scalar-relativistic r2SCAN gives a pair of neutral Fe and Cd atoms in vacuum (lowest state identified, spin-unrestricted SCF) a spin-squared expectation value ⟨S²⟩ at 1.3 Å of 2.27, a spin-squared expectation value ⟨S²⟩ at 1.4 Å of 2.29, a spin-squared expectation value ⟨S²⟩ at 1.5 Å of 6.11, a spin-squared expectation value ⟨S²⟩ at 1.6 Å of 6.08, a spin-squared expectation value ⟨S²⟩ at 1.8 Å of 6.11 and a spin-squared expectation value ⟨S²⟩ at 2 Å of 6.13. PBE0-D3(BJ) on r2SCAN+rVV10 geometries gives one Ne atom in amorphous SiBCN with 8% H (modelled as Si28B24N54C8H10) (at one cell's lowest site, centred 3.16 Å from the nearest atom of the undisturbed glass, closest contact Ne to H 3.17 Å) (remark: not checked against measurements; the glass is a bond-switching model) an insertion energy (from the gas phase, negative when bound) of -0.10 eV. harmonic transition-state theory on optB88-vdW//rev-vdW-DF2 gives CH3(ads) → CH2(ads) + H(ads) on Si-terminated CoSi2(111) (remark: the same calculation in rev-vdW-DF2 missed its lab check on barriers) a base-10 logarithm of the forward reaction rate constant in s⁻¹ at 200 °C of 4.9, a base-10 logarithm of the forward reaction rate constant in s⁻¹ at 300 °C of 6.2, a base-10 logarithm of the forward reaction rate constant in s⁻¹ at 400 °C of 7.2 and a log10 of the backward rate constant in site⁻¹ s⁻¹ at 300 °C and unit coverages of 9.3. RPBE predicts that a 3-atom Ag cluster on bare θ-TaN(0001), ending in Ta (lowest form found, unreacted with the surface) (remark: the same calculation in r2SCAN+rVV10 missed its lab check) has an energy gain per atom on clustering of isolated adatoms (positive if clustering is favorable) of -0.04 eV, an energy required to detach a single atom from the cluster onto the bare surface as an isolated adatom of -0.06 eV, an excess energy per atom relative to the bulk metal of -0.53 eV and a cluster binding energy per atom with respect to atoms in vacuum (> 0 if bound) of 2.55 eV. rev-vdW-DF2 predicts that the reaction NiCp(NO)* + O* → Ni(cyclo[CCHCHCHCH])(NO)* + OH* on Ni(111) (remark: this method missed its lab check) has an activation energy Ea (reference: reactants adsorbed separately) of 1.19 eV. r2SCAN+rVV10//rev-vdW-DF2 predicts that the reaction Al(EtCp)(CH3)* → Al(EtCp)* + CH3* on Al/Ir-terminated IrAl(110) (remark: this method puts whole depositions too far uphill) has a reaction energy for separately adsorbed reactants and products of 0.52 eV. PBE0-D3(BJ)/SMD//B3LYP-D4 gives the Si-C hydrolysis step in acidic wet etching of low-k OSG (modeled by the Si(OSiH3)3-CH3 cluster) with aqueous H3O⁺ (direct reaction in 1 M etchant without forming an adduct, 3 extra explicit solvent waters) (remark: this method missed its lab check; probably too high, as the hydronium must stay beside the bond) a ΔG‡(25 °C, largest rise from reactants or any earlier minimum) of 200.9 kJ mol⁻¹ and a log10 of the reaction rate per bond in 1/s from the Eyring equation at 25 °C with 1 M etchant of -22.4. ωB97X-D3(BJ) predicts that the activated complex in the gas-phase reaction between HCl and Si(CH3)(OSiH3)3 yielding CH4 and SiCl(OSiH3)3 (singlet path; second reactant: a molecular model of a methyl; surface modeled: a low-k organosilicate) has an imaginary frequency ν‡ (absolute value) of 217 1/cm, an internuclear distance R(H–Si) of the additional bond between the two reactant fragments of 1.83 Å, a H-Si Mayer bond order (extra bond between the reactants) of 0.19 and a Hirshfeld fragment charge (first reactant) of -0.23 e. r2SCAN+rVV10 predicts that HfCl4 on 2×1-reconstructed Si0.5Ge0.5(100) with both atoms of each dimer capped by one Cl (molecular adsorption, coverage 0.82 nm⁻²) (remark: one random arrangement of the alloy) has a deformation energy of the substrate of 0.01 eV, an adsorbate strain energy (distortion/interaction analysis) of 0.02 eV, an interaction energy between the distorted adsorbate and distorted surface of -0.39 eV, a nonlocal dispersion contribution to the adsorption energy of -0.26 eV, a ΔZPE of adsorption of 0.01 eV and a maximum harmonic frequency of the adsorbate of 396 1/cm. ωB97X-D3(BJ) gives the transition state of the gas-phase ligand metathesis of TaCl5 with Al(C2H5)3 yielding Ta(C2H5)Cl4 and Al(C2H5)2Cl (singlet channel, step 2 out of 2) an imaginary frequency ν‡ (absolute value) of 55 1/cm and a Hirshfeld fragment charge (first reactant) of -0.07 e. ωB97M-V/SMD//B3LYP-D4 gives the aqueous oxidation of the Si-As bond of Si(OH)3-AsH2 (a cluster model of arsenic-doped silicon) by peracetic acid (3 more waters included explicitly, 1 mol dm⁻³ etchant, oxidation proceeds stepwise) (remark: this method missed its lab check; B3LYP-D4 and ωB97M-V disagree, so the saddle may be misplaced) a gas-phase electronic energy component of the Gibbs free energy of activation at 25 °C of 26.9 kJ mol⁻¹, an implicit-solvent correction to the activation free energy at 25 °C of 0.6 kJ mol⁻¹, a ZPE correction to the activation free energy at 25 °C of 5.4 kJ mol⁻¹, a thermal enthalpy contribution to the Gibbs free energy of activation at 25 °C of -1.0 kJ mol⁻¹ and a contribution of the entropy of activation to ΔG‡ at 25 °C (−TΔS‡) of 56.3 kJ mol⁻¹. HSE06 hybrid DFT gives a vacant indium site in InGaZnO4 (P2/m, monoclinic) (cation-ordered supercell, global-minimum configuration found per charge state) (remark: not checked against measurements) a lowest principal elastic dipole moment at charge -3 and EF = Ev (positive sign: defect expands the lattice) of -0.6 eV, a median eigenvalue of Pij for q = -3 and EF = Ev (positive = lattice expansion) of 3.0 eV and a largest principal value of the elastic dipole tensor in charge state -3 with the Fermi level at the VBM (positive for lattice expansion) of 5.1 eV. r2SCAN molecular dynamics predicts that the recoil ejection of SiF from the surface of (100) silicon substrate, originally bare with buckled dimers in a p(2×2) pattern, that has taken up 3.4 × 10¹⁴ F atoms cm⁻² (T = 0 K, supercell area 1.18 nm², one trajectory following a 8.549 eV outward normal recoil of the whole SiF species, with its Si atom 1.52 Å deeper than the topmost atom and 3 Si–Si bonds to the surface) has an outward z-displacement of SiF at time 8.97 fs of 0.52 Å, an outward z-displacement of SiF at time 18.73 fs of 1.02 Å, an outward z-displacement of SiF at time 30.37 fs of 1.51 Å, an outward z-displacement of SiF at time 45.29 fs of 2.01 Å, an outward z-displacement of SiF at time 64.11 fs of 2.56 Å and an outward z-displacement of SiF at time 82.23 fs of 3.01 Å. ωB97X-D3(BJ) predicts that the gas-phase reaction WF6 + Si(OCH3)(OSiH3)3 → W(OSi(OSiH3)3)F5 + CH3F (second reactant: a molecular model of a methoxy group; surface modeled: silica) has an entropy of activation at 298 K with respect to the free reactants (singlet channel, 1 bar standard state) of -200.0 J/(mol K) and a change in zero-point energy on going from the free reactants to the singlet transition state of 0.9 kJ mol⁻¹. ωB97M-V//ωB97X-D3(BJ) gives the gas-phase dissociation Zr(NEtMe)⁺ (rearranged) → Zr + NEtMe⁺ (rearranged) (remark: not checked against measurements; an atom's spin-orbit lowering may be too small) a dissociation energy D_0 of 2.92 eV. PBE0-D3(BJ)//ωB97X-D3(BJ) predicts that the gas-phase dissociative ionization e⁻ + FeBr(CO)4 → FeBr(CO)3 + CO⁺ + 2 e⁻ (remark: not checked against measurements; a ground state's spin is unsure) has a thermochemical threshold at 0 K of 15.07 eV. CCSD(T)//ωB97X-D3(BJ) gives the gas-phase dissociation SnCl2(OMe) → SnCl(OMe) + Cl (remark: not checked against measurements) a 0 K bond dissociation energy of 1.71 eV. PBE0-D3(BJ)//ωB97X-D3(BJ) predicts that the reaction Zn(OH)2(g) + e⁻ → Zn(OH)⁺(g) + OH⁻(g) + e⁻ (remark: not checked against measurements) has a thermochemical threshold at 0 K of 11.19 eV. transition-state theory on r2SCAN+rVV10 gives one HF molecule in amorphous SiO2 of low density (remark: not checked against measurements; the glass is a bond-switching model; may hold only below about 10^4 Pa; uncertain by an order of magnitude or more; a real film may be far more permeable; in some cells one of the path's saddles is unconfirmed, so the barrier may be too low, or a lower path may be missing) a log10 permeability in mol/(m s Pa) at 25 °C (dilute-gas limit, median of 5 cells) of -10.9. transition-state theory on rev-vdW-DF2//r2SCAN+rVV10 predicts that the reaction Ru(tmm)(CO)3 → C7H5O3Ru* + H* (by C-H scission; Ru(tmm)(CO)3 = tricarbonyl(trimethylenemethane)ruthenium) at a full inhibitor layer of butanethiol (bound by BuSH → C4H9S* + ½ H2; 5.7 per nm²) on Ru (0001), bare (10 Pa gas pressure, 1.57 nm² cell) (remark: not checked against measurements; from a constrained structure, not a true saddle; the final products' energy is unknown; the inhibitors move aside, over an unknown barrier; with estimated vibrations) has a log10 of the net rate per site in s⁻¹ at 150 °C, ignoring competing reactions of -57.0, a log10 of the net rate per site in s⁻¹ at 250 °C, ignoring competing reactions of -46.4 and a log10 of the net rate per site in s⁻¹ at 350 °C, ignoring competing reactions of -39.1. RPBE//rev-vdW-DF2 gives scission of chemisorbed Ta(CH3NCH2) into adsorbed Ta and adsorbed CH3NCH2 on Si-terminated TaSi2(10-12) an activation energy from the adsorbed reactant of 2.10 eV. rev-vdW-DF2//r2SCAN+rVV10 gives the reaction CH3* + H* → CH2* + H2(g) (elimination from an adsorbed fragment; the group's H leaves with the other site's H, and its C atom bonds to that site) at two neighbouring atoms of a step's edge (Si-CH3 and Si-H) on bilayer-stepped 4H-SiC(000-1), otherwise H-saturated (surface supercell of 2.62 nm²) (remark: not checked against measurements) a ΔE to the non-interacting products (reaction energy) of 2.53 eV, a surface reaction energy excluding product desorption of 2.47 eV and an energy cost of desorbing the gaseous product from the surface of 0.06 eV. r2SCAN meta-GGA predicts that a free-standing 1.76 nm thick (111) film of Rh (Fm-3m, cubic) (8 layers of atoms, upper face decorated with ordered nitrogen adatoms (8 nm⁻²), J ∥ [1-21], T = 300 K) (remark: not checked against measurements; magnetic here, unlike the bulk, perhaps spuriously; functionals differ widely on its moments; the adsorbed layer is unstable against desorbing as molecules) has a ballistic conductance normalised to width of 35.5 G₀/nm, a specific ballistic conductance Gb/A of 1.57 ×10¹⁵ S/m², a bulk-normalized ballistic conductance per area of 0.679, a conductivity relative to bulk at the same constant relaxation time of 0.479 and a G↑/(G↑ + G↓) in the ballistic limit (↑ = majority spin) of 48 %. r2SCAN meta-GGA gives an O atom (bonded to 1 Ga and 3 Zn; 3.53 Å from the defect) at an O vacancy holding two H (charge +2; as one H on metal and a hydroxyl; the missing O was bonded to 2 Ga and 1 Zn; nearest metals Ga at 1.4 Å, Zn at 1.9 Å, Ga at 2.3 Å, Zn at 3.6 Å and Zn at 3.6 Å) in a-GaZnO (Ga:Zn = 1:5) (remark: such values missed their lab check; a learned potential made the glass; includes a lasting rearrangement of the glass) a ¹⁷O quadrupolar coupling constant C_Q of 1.55 MHz and an electric field gradient asymmetry parameter of 0.25.